When the (11-2) facet of W2CuTbO8 [P-1, No. 2] is calculated with r²SCAN (remark: perhaps lowered by a distortion), the surface energy is 0.69 J/m².

We ran r2SCAN, against HSE06's band edges on a Mg(i) center in corundum-type Nb2Mg4O9 and found that its defect's donor level, below the conduction-band bottom is 0.97 eV, its defect's acceptor level, above the valence-band top is 4.62 eV and its defect's deepest level, from the nearer band edge is 0.97 eV.